Computed values

crystal & symmetry & case & functional & result & observed \\
\hline
SnPtSe₄ & - & two-dimensional (2D) nanosheet, +0.5% equibiaxial in-plane strain & HSE06@PBE & calculated band gap 1.5 eV & - \\
body-centered cubic elemental tantalum & - & - & DFT-PBE & lattice constant a 3.319 Å; density 16.44 g/cm³; mean distance to the nearest neighbour 2.874 Å; shortest distance from Ta to its first shell of neighbours 2.874 Å; longest distance from Ta to its first shell of neighbours 2.874 Å & a = 3.296 Å (bcc), density 16.69 g/cm³ (bcc, 293 K) \\
Ag5CuSn2 & Pm & +2.4% biaxial strain in the (001) plane & DFT-PBE & calculated band gap 0.0 eV & - \\
RuFe₆ & #12 & -1.5% uniaxial deformation along [010] & DFT (LDA) & density of states within about 0.2 eV of the Fermi level 1.060 states/eV per atom; spin polarisation near the Fermi level 19.31 %; largest spin moment on one atom 2.268 μB & - \\
MnVO3F2 & P21/m & - & PBE+U & lattice constant a 3.234 Å; lattice constant b 11.12 Å; lattice constant c 5.563 Å; β of the conventional cell 104.0 ° & - \\
AgCuS2 & P21/c & +1.5% biaxial strain in the (001) plane, other dimensions held & PBE+D3(BJ) & density of states within about 0.2 eV of the Fermi level 0.401 states/eV per atom & - \\
In4AlN5 & R3m & - & DFT-PBEsol & energy of formation -0.2 eV/atom & - \\
LiAlO₂ (lithium aluminium oxide) & #194 & - & DFT-PBE & lowest optical phonon at the zone centre (negative if imaginary) -222.8 cm⁻¹ & - \\
ZnSiN2 & P3m1 & - & DFT (LDA) & calculated band gap 0.8 eV & - \\
Ta₂NbC₃ & #71 & -3.6% uniaxial deformation along [100] & MACE-MPA-0 (machine-learned potential) & energy relative to the unstrained cell 23.88 meV/atom; uniaxial stress, positive in tension -19.03 GPa & - \\
Co₂Ni₃Cu₂ & #8 & +0.8% uniaxial deformation along [001] & EAM (force field) & energy relative to the unstrained cell 0.303 meV/atom; uniaxial stress, positive in tension 1.057 GPa & - \\
ZrNbO4 & P4/mmm & +0.8% uniaxial strain along [001] & DFT (LDA) & density of states within about 0.2 eV of the Fermi level 0.749 states/eV per atom; energy relative to the unstrained cell 0.918 meV/atom; uniaxial stress, positive in tension 3.568 GPa & - \\